Calculated properties

Compound & Symmetry & Case & Theory & Remark & Result \\
\hline
Ag$_2$ZnPbS$_2$Te$_2$ & Fmm2, #42 & - & PET-OMAD-S (machine-learned potential) & - & shear modulus (Hill average) 11.12 GPa; Young's modulus (Hill average) 30.77 GPa; Poisson's ratio (Hill average) 0.384; longitudinal speed of sound in a polycrystal 3.069 km/s; transverse speed of sound in a polycrystal 1.332 km/s; elastic Debye temperature 149.8 K \\
YInF$_6$ (yttrium indium fluoride) & Fm$\bar{3}$m, #225 & - & PBEsol & - & shear modulus (Hill average) 32.32 GPa; Young's modulus (Hill average) 85.98 GPa; elastic constant C11 216.1 GPa; elastic constant C12 18.37 GPa; elastic constant C44 11.70 GPa \\
ordered InP$_{0.8}$Sb$_{0.2}$ & R3m, #160 & - & PBEsol & - & shear modulus (Hill average) 27.25 GPa; Young's modulus (Hill average) 70.97 GPa; elastic constant C11 100.8 GPa; elastic constant C12 42.47 GPa; elastic constant C13 34.82 GPa; elastic constant C33 111.8 GPa \\
BaSr7Ge16 & Pm & - & PET-OMat-S (machine-learned potential) & - & shear modulus (Hill average) 16.44 GPa; Young's modulus (Hill average) 41.85 GPa; Poisson's ratio (Hill average) 0.272; longitudinal speed of sound in a polycrystal 3.330 km/s; transverse speed of sound in a polycrystal 1.862 km/s; elastic Debye temperature 203.5 K \\
Sc$_4$CSeS$_2$ & P2/m, #10 & - & PET-MAD-S 1.6 (machine-learned potential) & - & shear modulus (Hill average) 71.65 GPa; Young's modulus (Hill average) 172.4 GPa; Poisson's ratio (Hill average) 0.203; longitudinal speed of sound in a polycrystal 6.911 km/s; transverse speed of sound in a polycrystal 4.219 km/s; elastic Debye temperature 536.6 K \\
Si2MoWO10 & P-1 & - & PBEsol & - & shear modulus (Hill average) 51.23 GPa; Young's modulus (Hill average) 125.3 GPa; highest zone-centre vibration of the computed cell 1068 cm⁻¹; Poisson's ratio (Hill average) 0.223; longitudinal speed of sound in a polycrystal 5.589 km/s; transverse speed of sound in a polycrystal 3.337 km/s \\
Li$_2$BaP$_2$ (lithium barium phosphide) & I4/mmm, #139 & - & PBEsol & - & shear modulus (Hill average) 42.34 GPa; Young's modulus (Hill average) 97.87 GPa; elastic constant C11 113.5 GPa; elastic constant C12 30.58 GPa; elastic constant C13 20.99 GPa; elastic constant C33 69.15 GPa \\
Mg-Ir-Pt-Zn compound MgIrPtZn & F$\bar{4}$3m, #216 & - & MACE-MPA-0 (machine-learned potential) & - & shear modulus (Hill average) 54.67 GPa; Young's modulus (Hill average) 147.4 GPa; elastic constant C11 189.2 GPa; elastic constant C12 148.7 GPa; elastic constant C44 103.5 GPa; Poisson's ratio (Hill average) 0.348 \\
Ta3WCo2 & Fmm2 & - & MACE-MPA-0 (machine-learned potential) & - & shear modulus (Hill average) 83.00 GPa; Young's modulus (Hill average) 225.6 GPa; Poisson's ratio (Hill average) 0.359; longitudinal speed of sound in a polycrystal 4.947 km/s; transverse speed of sound in a polycrystal 2.321 km/s; elastic Debye temperature 314.2 K \\
Li$_2$CdSnSeSTe$_2$ & Cm, #8 & - & PET-MAD-S 1.6 (machine-learned potential) & - & shear modulus (Hill average) 14.05 GPa; Young's modulus (Hill average) 36.63 GPa; Poisson's ratio (Hill average) 0.304; longitudinal speed of sound in a polycrystal 3.339 km/s; transverse speed of sound in a polycrystal 1.772 km/s; elastic Debye temperature 193.3 K \\
GaScAg$_{2}$Se$_{4}$ & I-4, #82 & - & PBEsol & - & shear modulus (Hill average) 10.74 GPa; Young's modulus (Hill average) 30.36 GPa; elastic constant C11 65.81 GPa; elastic constant C12 53.35 GPa; elastic constant C13 53.68 GPa \\
LaSc$_3$Se$_4$O$_4$ & C2, #5 & - & MACE-MPA-0 (machine-learned potential) & - & shear modulus (Hill average) 38.27 GPa; Young's modulus (Hill average) 101.5 GPa; highest zone-centre vibration of the computed cell 512.1 cm⁻¹; Poisson's ratio (Hill average) 0.326; longitudinal speed of sound in a polycrystal 5.276 km/s; transverse speed of sound in a polycrystal 2.683 km/s \\
Mg-Au-Zn compound MgAuZn$_2$ & P4/mmm, #123 & - & SevenNet-0 (machine-learned potential) & - & shear modulus (Hill average) 11.41 GPa; Young's modulus (Hill average) 32.51 GPa; elastic constant C11 83.23 GPa; elastic constant C12 67.11 GPa; elastic constant C13 61.01 GPa; elastic constant C33 104.5 GPa \\
Ca$_2$PBr & R$\bar{3}$m, #166 & in the unit cell of Ca$_2$PI & PBEsol & - & shear modulus (Hill average) 15.35 GPa; Young's modulus (Hill average) 38.42 GPa; elastic constant C11 62.20 GPa; elastic constant C12 16.21 GPa; elastic constant C13 8.64 GPa \\
Nb-Rh-Zn compound NbRh$_2$Zn & P4/mmm, #123 & - & PET-MAD-S 1.6 (machine-learned potential) & - & shear modulus (Hill average) 62.17 GPa; Young's modulus (Hill average) 168.6 GPa; elastic constant C11 246.0 GPa; elastic constant C12 161.3 GPa; elastic constant C13 172.7 GPa; elastic constant C33 258.2 GPa \\
Ag-Y-Al compound AgYAl$_4$ & Immm, #71 & - & SevenNet-l3i5 (machine-learned potential) & doubtful: it relaxed to a cell whose proportions differ from the given one's by over 8% & shear modulus (Hill average) 24.24 GPa; Young's modulus (Hill average) 65.03 GPa; Poisson's ratio (Hill average) 0.341; longitudinal speed of sound in a polycrystal 4.883 km/s; transverse speed of sound in a polycrystal 2.396 km/s; elastic Debye temperature 295.3 K \\
Sb$_2$BiPTe$_2$Se$_4$ & Cm, #8 & - & PET-MAD-S 1.6+D3(BJ) (machine-learned potential) & - & shear modulus (Hill average) 15.78 GPa; Young's modulus (Hill average) 39.07 GPa; highest zone-centre vibration of the computed cell 321.7 cm⁻¹; Poisson's ratio (Hill average) 0.238 \\
BaS3 & Cmcm & - & PET-OMAD-S (machine-learned potential) & - & shear modulus (Hill average) 10.89 GPa; Young's modulus (Hill average) 28.28 GPa; Poisson's ratio (Hill average) 0.298; longitudinal speed of sound in a polycrystal 3.382 km/s; transverse speed of sound in a polycrystal 1.813 km/s; elastic Debye temperature 195.6 K \\
Ti$_4$GaC$_2$P & P$\bar{6}$m2, #187 & - & PET-OMat-S (machine-learned potential) & - & shear modulus (Hill average) 103.7 GPa; Young's modulus (Hill average) 252.5 GPa; elastic constant C11 271.2 GPa; elastic constant C12 83.32 GPa; elastic constant C13 91.42 GPa; elastic constant C33 263.2 GPa \\
AlB$_2$P$_2$Sb & P3m1, #156 & - & PET-MAD-S 1.6 (machine-learned potential) & - & shear modulus (Hill average) 74.82 GPa; Young's modulus (Hill average) 180.1 GPa; elastic constant C11 201.7 GPa; elastic constant C12 48.51 GPa; elastic constant C13 39.03 GPa; elastic constant C33 257.2 GPa \\
B3P2N & Cmcm & - & rVV10 & - & shear modulus (Hill average) 53.56 GPa; Young's modulus (Hill average) 132.6 GPa; highest zone-centre vibration of the computed cell 1180 cm⁻¹; Poisson's ratio (Hill average) 0.237 \\
ScWB$_2$ (scandium tungsten boride) & Amm2, #38 & - & SevenNet-l3i5 (machine-learned potential) & - & shear modulus (Hill average) 111.8 GPa; Young's modulus (Hill average) 279.6 GPa; Poisson's ratio (Hill average) 0.251; longitudinal speed of sound in a polycrystal 6.076 km/s; transverse speed of sound in a polycrystal 3.503 km/s; elastic Debye temperature 514.3 K \\
CaPt3Ga4 & P4/mmm & - & PET-OMAD-S (machine-learned potential) & - & shear modulus (Hill average) 16.87 GPa; Young's modulus (Hill average) 48.07 GPa; elastic constant C11 117.5 GPa; elastic constant C12 90.58 GPa; elastic constant C13 108.4 GPa; elastic constant C33 146.9 GPa \\
TiV$_2$Si$_6$ (titanium vanadium silicide) & C222, #21 & - & PET-MAD-S 1.6 (machine-learned potential) & - & shear modulus (Hill average) 145.4 GPa; Young's modulus (Hill average) 335.1 GPa; Poisson's ratio (Hill average) 0.152; longitudinal speed of sound in a polycrystal 8.801 km/s; transverse speed of sound in a polycrystal 5.637 km/s; elastic Debye temperature 787.5 K \\